1. Zr2TiPd4Sb4 (space group I-42m): HSE06 ΔH_f -0.88 eV/atom
2. MnP-type RhAs(100) slab, thickness t = 14.1 Å: LDA (remark: doubtful: it includes the strain energy of another functional's geometry) surface energy σ 1.91 J m⁻²